compound; system; functional; remark; result
formation of the neutral complex [VO(C6H4O2)(H2O)3] from [VO(H2O)5]²⁺ and C6H4O2²⁻ with release of 2 H2O in aqueous solution; ligand, in any protonation state: catecholate; r2SCAN-D4/SMD//B3LYP-D4 with 12 explicit outer waters; "the same calculation in ωB97M-V/SMD missed its lab check; the method's mean absolute error on like measurements is 2.9 log units; a structure keeps a stray imaginary mode"; log₁₀ K_bind (25 °C) 22.0
aqueous equilibrium [Au(H2O)4]³⁺ + C10H12N2O8⁴⁻ ⇌ [Au(C10H13N2O8)(OH)]⁻ + 3 H2O; ligand, in any protonation state: ethylenediaminetetraacetate; ωB97M-V/SMD//B3LYP-D4 with 12 explicit outer waters; "this method missed its lab check; the method's mean absolute error on like measurements is 2.5 log units"; "log₁₀ K_bind (25 °C) 42.4; Δ_rG⦵(25 °C) -241.9 kJ/mol"
displacement of 2 H2O from aqueous [Fe(C3H2O4)(H2O)4] by C3H2O4²⁻ to form [Fe(C3H2O4)2(H2O)2]²⁻; ligand, in any protonation state: malonate; ωB97M-V/SMD//B3LYP-D4 with no outer waters; "this method missed its lab check; the method's mean absolute error on like measurements is 9.3 log units"; "log₁₀ K_bind (25 °C) 10.3; Δ_rG⦵(25 °C) -58.6 kJ/mol"
reaction [Ba(H2O)9]²⁺ + H3SiO4⁻ ⇌ [Ba(H3SiO4)(H2O)8]⁺ + H2O in aqueous solution; ligand, in any protonation state: silicate; ωB97M-V/C-PCM//B3LYP-D4 with no outer waters; the same calculation in ωB97M-V/SMD missed its lab check; log₁₀ K_bind (25 °C) 7.5
complexation equilibrium [Pd(C2H4NO2)(H2O)2]⁺ + C2H4NO2⁻ ⇄ [Pd(C2H4NO2)2] + 2 H2O in water; ligand, in any protonation state: glycinate; ωB97M-V/SMD//B3LYP-D4 with 12 explicit outer waters; "this method missed its lab check; the method's mean absolute error on like measurements is 2.5 log units"; "log₁₀ K_bind (25 °C) 12.2; Δ_rG⦵(25 °C) -69.8 kJ/mol"
reaction [Pt(C2H3N3)(H2O)3]²⁺ + C2H3N3 ⇌ [Pt(C2H3N3)2(H2O)2]²⁺ + H2O in aqueous solution; ligand, in any protonation state: 1,2,4-triazole; ωB97M-V/C-PCM//B3LYP-D4 with no outer waters; the same calculation in ωB97M-V/SMD missed its lab check; log₁₀ K_bind (25 °C) 13.2
the aqueous equilibrium [La(C2H3O2)(H2O)8]²⁺ + C2H3O2⁻ ⇌ [La(C2H3O2)2(H2O)5]⁺ + 3 H2O; ligand, in any protonation state: acetate; PBE0-D3(BJ)/SMD//B3LYP-D4 with 12 explicit outer waters; "the same calculation in ωB97M-V/SMD missed its lab check; the method's mean absolute error on like measurements is 3.3 log units"; log₁₀ K_bind (25 °C) 3.4
[Cd(H2O)7]²⁺(aq) + Br⁻(aq) ⇌ [CdBr(H2O)5]⁺(aq) + 2 H2O; -; r2SCAN-D4/SMD//B3LYP-D4 with 12 explicit outer waters; "the same calculation in ωB97M-V/SMD missed its lab check; the method's mean absolute error on like measurements is 2.9 log units"; log₁₀ K_bind (25 °C) 3.3
aqueous equilibrium [Zn(H2PO4)2(H2O)3] + H2PO4⁻ ⇌ [Zn(H2PO4)3(H2O)3]⁻; ligand, in any protonation state: phosphate; ωB97M-V/C-PCM//B3LYP-D4 with no outer waters; the same calculation in ωB97M-V/SMD missed its lab check; log₁₀ K_bind (25 °C) 6.0
the aqueous equilibrium [Fe(H2O)6]³⁺ + C5H10NO2S⁻ ⇌ [Fe(C5H11NO2S)(OH)(H2O)4]²⁺ + H2O; ligand, in any protonation state: L-methioninate; ωB97M-V/SMD//B3LYP-D4 with 12 explicit outer waters; "this method missed its lab check; the method's mean absolute error on like measurements is 2.5 log units"; "log₁₀ K_bind (25 °C) 9.1; Δ_rG⦵(25 °C) -51.9 kJ/mol"
the aqueous equilibrium [Co(H2O)6]²⁺ + C6H18N4 ⇌ [Co(C6H18N4)(H2O)2]²⁺ + 4 H2O; ligand, in any protonation state: triethylenetetramine; r2SCAN-D4/SMD//B3LYP-D4 with no outer waters; "the same calculation in ωB97M-V/SMD missed its lab check; the method's mean absolute error on like measurements is 10.1 log units"; log₁₀ K_bind (25 °C) 24.4
reaction [Co(C2H3O2)2(H2O)4] + C2H3O2⁻ ⇌ [Co(C2H3O2)3(H2O)3]⁻ + H2O in aqueous solution; ligand, in any protonation state: acetate; r2SCAN-D4/SMD//B3LYP-D4 with 12 explicit outer waters; "the same calculation in ωB97M-V/SMD missed its lab check; the method's mean absolute error on like measurements is 2.9 log units"; log₁₀ K_bind (25 °C) 1.4
formation of the neutral complex [Sr(C4H4O6)(H2O)6] from [Sr(H2O)9]²⁺ and C4H4O6²⁻ with release of 3 H2O in aqueous solution; ligand, in any protonation state: L-tartrate; LC-ωPBE-D3(BJ)/SMD//B3LYP-D4 with no outer waters; "the same calculation in ωB97M-V/SMD missed its lab check; the method's mean absolute error on like measurements is 10.4 log units"; log₁₀ K_bind (25 °C) 5.4
the aqueous equilibrium [Cu(C2H4NO2)2(H2O)] + C2H4NO2⁻ ⇌ [Cu(C2H4NO2)3]⁻ + H2O; ligand, in any protonation state: glycinate; PBE0-D3(BJ)/SMD//B3LYP-D4 with no outer waters; "the same calculation in ωB97M-V/SMD missed its lab check; the method's mean absolute error on like measurements is 10.0 log units"; log₁₀ K_bind (25 °C) 2.1
the aqueous equilibrium [In(H3SiO4)(H2O)5]²⁺ + H3SiO4⁻ ⇌ [In(H3SiO4)2(H2O)5]⁺; ligand, in any protonation state: silicate; PBE0-D3(BJ)/SMD//B3LYP-D4 with 12 explicit outer waters; "the same calculation in ωB97M-V/SMD missed its lab check; the method's mean absolute error on like measurements is 3.3 log units"; log₁₀ K_bind (25 °C) 2.5
[Mo(H2O)6]³⁺(aq) + C6H5O7³⁻(aq) ⇌ [Mo(C6H5O7)(H2O)3](aq) + 3 H2O; ligand, in any protonation state: citrate; ωB97M-V/C-PCM//B3LYP-D4 with no outer waters; the same calculation in ωB97M-V/SMD missed its lab check; log₁₀ K_bind (25 °C) 54.7
[Sr(H2O)9]²⁺(aq) + Br⁻(aq) ⇌ [SrBr(H2O)7]⁺(aq) + 2 H2O; -; PBE0-D3(BJ)/SMD//B3LYP-D4 with 12 explicit outer waters; "the same calculation in ωB97M-V/SMD missed its lab check; the method's mean absolute error on like measurements is 3.3 log units"; log₁₀ K_bind (25 °C) 0.8
the aqueous equilibrium [Ba(H2O)9]²⁺ + HO2⁻ ⇌ [Ba(HO2)(H2O)8]⁺ + H2O; ligand, in any protonation state: peroxide; ωB97M-V/SMD//B3LYP-D4 with 12 explicit outer waters; "this method missed its lab check; the method's mean absolute error on like measurements is 2.5 log units"; "log₁₀ K_bind (25 °C) 0.5; Δ_rG⦵(25 °C) -2.6 kJ/mol"
binding of C10H12N2O8⁴⁻ to [Sr(H2O)9]²⁺ in water to give [Sr(C10H12N2O8)(H2O)3]²⁻ and 6 H2O; ligand, in any protonation state: ethylenediaminetetraacetate; LC-ωPBE-D3(BJ)/SMD//B3LYP-D4 with no outer waters; "the same calculation in ωB97M-V/SMD missed its lab check; the method's mean absolute error on like measurements is 10.4 log units"; log₁₀ K_bind (25 °C) 27.8
the aqueous equilibrium [Mg(H2O)6]²⁺ + Br⁻ ⇌ [MgBr(H2O)5]⁺ + H2O; -; LC-ωPBE-D3(BJ)/SMD//B3LYP-D4 with no outer waters; "the same calculation in ωB97M-V/SMD missed its lab check; the method's mean absolute error on like measurements is 10.4 log units"; log₁₀ K_bind (25 °C) 3.3
the aqueous equilibrium [Mo(H2O)6]³⁺ + C2H6O7P2²⁻ ⇌ [Mo(C2H6O7P2)(H2O)4]⁺ + 2 H2O; ligand, in any protonation state: 1-hydroxyethane-1,1-diphosphonate; r2SCAN-D4/SMD//B3LYP-D4 with no outer waters; "the same calculation in ωB97M-V/SMD missed its lab check; the method's mean absolute error on like measurements is 10.1 log units"; log₁₀ K_bind (25 °C) 23.6
the aqueous equilibrium [Ti(H2O)6]³⁺ + C2H6O7P2²⁻ ⇌ [Ti(C2H6O7P2)(H2O)4]⁺ + 2 H2O; ligand, in any protonation state: 1-hydroxyethane-1,1-diphosphonate; r2SCAN-D4/SMD//B3LYP-D4 with 12 explicit outer waters; "the same calculation in ωB97M-V/SMD missed its lab check; the method's mean absolute error on like measurements is 2.9 log units"; log₁₀ K_bind (25 °C) 8.4
substitution of H3SiO4⁻ for H2O in aqueous [Mo(H2O)6]³⁺ to form [Mo(H3SiO4)(H2O)5]²⁺; ligand, in any protonation state: silicate; ωB97M-V/SMD//B3LYP-D4 with no outer waters; "this method missed its lab check; the method's mean absolute error on like measurements is 9.3 log units"; "log₁₀ K_bind (25 °C) 18.6; Δ_rG⦵(25 °C) -106.1 kJ/mol"
the aqueous equilibrium [Bi(SO4)(H2O)6]⁺ + SO4²⁻ ⇌ [Bi(SO4)2(H2O)6]⁻; ligand, in any protonation state: sulfate; ωB97M-V/SMD//B3LYP-D4 with no outer waters; "this method missed its lab check; the method's mean absolute error on like measurements is 9.3 log units"; "log₁₀ K_bind (25 °C) 9.6; Δ_rG⦵(25 °C) -54.7 kJ/mol"
complexation equilibrium [Ge(H2O)4]²⁺ + C2H4NO2⁻ ⇌ [Ge(C2H5NO2)(OH)(H2O)]⁺ + 2 H2O in water; ligand, in any protonation state: glycinate; r2SCAN-D4/SMD//B3LYP-D4 with 12 explicit outer waters; "the same calculation in ωB97M-V/SMD missed its lab check; the method's mean absolute error on like measurements is 2.9 log units"; log₁₀ K_bind (25 °C) 12.5
the aqueous equilibrium [Pb(C2H7NO)(H2O)4]²⁺ + C2H7NO ⇌ [Pb(C2H7NO)2(H2O)]²⁺ + 3 H2O; ligand, in any protonation state: ethanolamine; r2SCAN-D4/SMD//B3LYP-D4 with no outer waters; "the same calculation in ωB97M-V/SMD missed its lab check; the method's mean absolute error on like measurements is 10.1 log units"; log₁₀ K_bind (25 °C) 4.8
the aqueous equilibrium [Ce(H2O)8]³⁺ + C7H4O3²⁻ ⇌ [Ce(C7H4O3)(H2O)6]⁺ + 2 H2O; ligand, in any protonation state: salicylate; ωB97M-V/SMD//B3LYP-D4 with 12 explicit outer waters; "this method missed its lab check; the method's mean absolute error on like measurements is 2.5 log units"; "log₁₀ K_bind (25 °C) 10.4; Δ_rG⦵(25 °C) -59.6 kJ/mol"
ligand substitution in water ([Co(C2O4)(H2O)4]⁺ + C2O4²⁻ ⇄ [Co(C2O4)2(H2O)2]⁻ + 2 H2O); ligand, in any protonation state: oxalate; ωB97M-V/SMD//B3LYP-D4 with 12 explicit outer waters plus a DLPNO-CCSD(T) correction found without them; "the same calculation in ωB97M-V/SMD missed its lab check; the method's mean absolute error on like measurements is 2.3 log units; a large T1 diagnostic"; log₁₀ K_bind (25 °C) 10.3
[In(C2H3O2)2(H2O)4]⁺(aq) + C2H3O2⁻(aq) ⇌ [In(C2H3O2)3(H2O)3](aq) + H2O; ligand, in any protonation state: acetate; ωB97M-V/SMD//B3LYP-D4 with no outer waters; "this method missed its lab check; the method's mean absolute error on like measurements is 9.3 log units"; "log₁₀ K_bind (25 °C) 8.7; Δ_rG⦵(25 °C) -49.9 kJ/mol"
the aqueous equilibrium [CeF4(H2O)3]⁻ + F⁻ ⇌ [CeF5]²⁻ + 3 H2O; -; ωB97M-V/C-PCM//B3LYP-D4 with no outer waters; the same calculation in ωB97M-V/SMD missed its lab check; log₁₀ K_bind (25 °C) 11.2
the aqueous equilibrium [Pb(NH3)2(H2O)3]²⁺ + NH3 ⇌ [Pb(NH3)3(H2O)2]²⁺ + H2O; -; ωB97M-V/SMD//B3LYP-D4 with 12 explicit outer waters; "this method missed its lab check; the method's mean absolute error on like measurements is 2.5 log units"; "log₁₀ K_bind (25 °C) 0.5; Δ_rG⦵(25 °C) -3.1 kJ/mol"
the aqueous equilibrium [Mn(H2O)6]³⁺ + NO3⁻ ⇌ [Mn(NO3)(H2O)5]²⁺ + H2O; ligand, in any protonation state: nitrate; r2SCAN-D4/SMD//B3LYP-D4 with 12 explicit outer waters; "the same calculation in ωB97M-V/SMD missed its lab check; the method's mean absolute error on like measurements is 2.9 log units"; log₁₀ K_bind (25 °C) 0.1